First-principles data

| Crystal | Space group | Method | Calculated Tran–Blaha modified Becke–Johnson (TB-mBJ) electronic band gap [eV] |
|---|---|---|---|
| Ba₅SnTa₃₆O₉₆ | C2, #5 | mBJ | 2.99 |